Calculated properties

r²SCAN predicts that the (110) surface of ScHfZrN3 (I4mm) has a work function Φ of 1.96 eV.
r²SCAN predicts that a (131)-oriented orthorhombic LiIn₂Ga₄ surface (Fmmm) has a work function Φ of 3.93 eV.
r²SCAN gives a (110)-oriented tetragonal CoCu₆Ga₃ surface (P4/mmm) a work function Φ of 4.76 eV.
r²SCAN gives a (312̄)-oriented monoclinic Ti₄NbN₅ surface (C2/m) a work function Φ of 2.83 eV.
r²SCAN gives the (0001) surface of La5Ge3N (P63/mcm) a work function Φ of 2.37 eV.
r²SCAN gives the (0001) surface of Sc3B5C (P-62m) a work function Φ of 3.14 eV.
r²SCAN predicts that a (310)-oriented cubic CuSc₂Te₄ surface (Fd3̄m) has a work function Φ of 5.24 eV.
r²SCAN predicts that a (211)-oriented tetragonal Ag₂ZnIn₇ surface (I4/mmm) has a work function Φ of 4.03 eV.
r²SCAN gives a (001)-oriented orthorhombic Na₄Pd₂O surface (Pmma) a work function Φ of 3.40 eV.
r²SCAN predicts that the (310) surface of ε-Ti2N (P42/mnm) has a work function Φ of 4.07 eV.
r²SCAN predicts that a (101̄2)-oriented hexagonal MnRhSn surface (P6₃/mmc) has a work function Φ of 4.38 eV.
r²SCAN gives a (101̄1)-oriented rhombohedral RhPt surface (R3̄m) a work function Φ of 5.17 eV.
r²SCAN gives a (101)-oriented tetragonal NdNiSb₂ surface (P4/nmm) (ISPIN = 1) a work function Φ of 4.45 eV.
r²SCAN gives the (11-24) surface of HfTiB4 (P6/mmm) a work function Φ of 4.12 eV.
r²SCAN predicts that a (112)-oriented tetragonal ErScNb₂Ru₄ surface (P4/mmm) has a work function Φ of 4.01 eV.
r²SCAN predicts that a (112̄0)-oriented hexagonal In₂PbSnBi₂ surface (P6̄m2) has a work function Φ of 3.96 eV.
r²SCAN gives a (110)-oriented tetragonal Cu₄Ge surface (I4/m) a work function Φ of 4.73 eV.
r²SCAN gives a (110)-oriented tetragonal HfAl₂Ge surface (I4/mmm) a work function Φ of 4.10 eV.
r²SCAN predicts that a (001)-oriented tetragonal Pb₅Te₄I surface (I4/m) has a work function Φ of 3.36 eV.
r2SCAN+rVV10 predicts that a (010)-oriented orthorhombic Cd₃O₂Se surface (Cmcm) has a work function Φ of 4.98 eV.
r²SCAN gives a (101̄1)-oriented hexagonal CrTc₂C₂ surface (P6₃/mmc) (ISPIN = 1) a work function Φ of 4.83 eV.
PBEsol predicts that a (202̄1)-oriented NiAs-type ScTe surface has a work function Φ of 3.22 eV.
r2SCAN+rVV10 gives a (331)-oriented cubic Ac₂AgIn surface (Fm3̄m) a work function Φ of 3.02 eV.
r²SCAN gives a (101)-oriented CrB-type ScSi surface (Cmcm) a work function Φ of 4.06 eV.